DFT results

AuCu3-type Pd3La, -2.4% biaxial strain in the (001) plane; GGA-PBEsol; ρ_0λ within the basal plane: 18.87 10⁻¹⁶ Ω m²; ρλ figure of merit for c-axis transport: 17.81 10⁻¹⁶ Ω m²; E_strain: 11.34 meV atom⁻¹; average in-plane stress (tensile positive): -4.841 GPa